Q: What does G0W0@ωB97X-D3(BJ)//ωB97X-D3(BJ) give for gaseous Ni(EtCp)(OH) (name: (ethylcyclopentadienyl)(hydroxo)nickel) (remark: not checked against measurements)?
A: The binding energy of occupied level 31 (counted from the highest, with levels of like energy grouped) is 18.1 eV, the binding energy of occupied level 32 (counted from the highest, with levels of like energy grouped) is 18.3 eV, the binding energy of occupied level 33 (counted from the highest, with levels of like energy grouped) is 20.6 eV, the binding energy of occupied level 34 (counted from the highest, with levels of like energy grouped) is 22.6 eV, the binding energy of occupied level 35 (counted from the highest, with levels of like energy grouped) is 24.8 eV and the binding energy of occupied level 36 (counted from the highest, with levels of like energy grouped) is 27.4 eV.

Task: estimate the HSE06 ΔSCF on r²SCAN+rVV10 geometries result for a surface Zr atom (bonded to 6 O, and to N of the adsorbate; 1.3 Å below the adsorbate-free surface's top heavy atom) beside intact adsorbed benzotriazole on OH-terminated m-ZrO₂(1̄11) (4.5 bridging OH nm⁻²) (0.75 nm⁻² coverage) (remark: its lab check passed, but had no case like this; at best metastable, as a reacted form is lower; a bond of the surface opens; less sure for a transition metal in a compound).
Answer: core-level Zr 3d5/2 binding-energy shift (relative to the substrate's own line) 0.26 eV

Q: What does DFT-PBEsol give for a single tantalum adatom on the clean (100) surface of germanium with a p(2×2) buckled-dimer reconstruction (remark: the same calculation in r2SCAN+rVV10 missed its lab check on barriers; it lies within the top layers, so is no ordinary adatom; assumes that the spin changes freely along the path)?
A: The hopping diffusion barrier in the easiest direction is 2.619 eV.

Q: What does DFT-HSE06 give for an O atom (bonded to 2 Si at 1.62 Å with an angle of 148°; 3.3 Å from the defect's centre; 2.5 Å into the amorphous SiO2 from the Si0.75Ge0.25/SiO2 interface at the channel's upper face) at a Si dangling bond (backed by one Ge, one O and one Si) with added NH2 (charge 0; 0.3 Å into the amorphous SiO2 from the Si0.75Ge0.25/SiO2 interface at the channel's upper face) in a stack of HfO2/SiO2 on Si0.75Ge0.25(001) strained to Si (remark: one small model of the interface; the alloy is an ordered stand-in)?
A: The intrinsic-atomic-orbital (IAO) charge of O (ground state) is -0.93 e.

Q: What does LAK on r²SCAN geometries give for an O atom (bonded to 3 Ga; 3.20 Å from the defect) at interstitial H (charge -1; as H on metal; nearest metals Ga at 1.6 Å, Ga at 2.3 Å, Ga at 2.4 Å, Ga at 2.9 Å and In at 3.2 Å) in amorphous indium-gallium oxide (1:5 In:Ga) (remark: such values missed their lab check; a learned potential made the glass; usually not the lowest form at this charge)?
A: The quadrupole coupling C_Q of ¹⁷O is 3.77 MHz.

Task: estimate the rev-vdW-DF2 result for solid Ni(tBu-dad)2 (molecular crystal, space group P21/c).
Answer: mean Ni-N bond length 1.888 Å, shortest intermolecular C-H contact 2.72 Å, shortest intermolecular H-H contact 2.22 Å and shortest intermolecular C-C contact 3.68 Å

Task: estimate the HSE06 on r²SCAN geometries result for a Ga atom (bonded to 5 O at 1.85 to 2.17 Å) in amorphous InGaZnO_x (In/Ga/Zn molar ratio 2/1/2) (melt-quench model no. 5, without defects) (remark: such values missed their lab check; a learned potential made the glass).
Answer: quadrupole coupling C_Q of ⁷¹Ga -18.1 MHz

Task: estimate the DFT-HSE06 result for P at the Si position complexed with an interstitial N atom in 4H-SiC (charge-state-specific ground-state geometry) (remark: the pair may not be bound; not checked against measurements).
Answer: relaxation volume (charge +2, Fermi level at the valence band top) 8.1 Å³, relaxation volume (charge +2, Fermi level at the conduction band bottom) 8.8 Å³, slope of the formation energy with tensile biaxial strain in the (001) plane (charge +2, Fermi level at the valence band top) -300 meV/%, slope of the formation energy with tensile strain under uniaxial stress along [100] (charge +2, Fermi level at the valence band top, minimum over orientations) -193 meV/% and slope of the formation energy with tensile strain under uniaxial stress along [100] (charge +2, Fermi level at the valence band top, maximum over orientations) -25 meV/%

Task: estimate the HISS result for an O vacancy near the interface in HfO₂/SiO₂/Si(001) (0.1 Å into the amorphous HfO₂ from interface 3, the second SiO₂/HfO₂ interface, bonded to 2 hafnium and 1 silicon atoms) (remark: one site in one model; a lower structure may be missing; the same calculation in HSE06 missed its lab check).
Answer: transition level above valence band of Si (+2/0) 0.24 eV

Task: estimate the r²SCAN+rVV10 result for the band of the O-H stretch of weakly hydrogen-bonded OH bonded to Si (one mode per cell) at the reacting site after the step O-H* + Mo(NMe2)4 → O-Mo(NMe2)3* + HNMe2 on alpha-cristobalite SiO₂ (101) surface carrying 4.9 × 10¹⁴ single silanols/cm² (cell area 1.6 nm²) (remark: the product may have lower forms).
Answer: mean length of the stretching bonds 0.967 Å, Cartesian force constant between the bond's two atoms (along the bond) 47.8 eV/Å² and hydrogen-bond length from H to O 2.33 Å

Task: estimate the HSE06 on r²SCAN geometries result for an extra Ni atom in amorphous SiOₓ with x = 1.75 (Fermi level at mid-gap) (remark: not checked against measurements; the glass is a bond-switching model).
Answer: most stable charge state 0.00 e

Q: What does r²SCAN on r²SCAN+rVV10 geometries give for an O atom (in ClMoO2; bonded to Mo, and to Cu of the surface) of the adsorbed product of the step MoO2Cl2 → MoO2Cl* + Cl* on adsorbate-free Cu(110) (0.93 nm⁻² coverage) (remark: not fully relaxed in its magnetic state; the product may have lower forms)?
A: The Bader charge of O (ground state) is -0.90 e, the Bader charge of O (with the core hole, counting its charge) is -0.65 e and the adsorbate's gain of Bader electrons with the core hole (which overstates the charge transfer) is 0.86.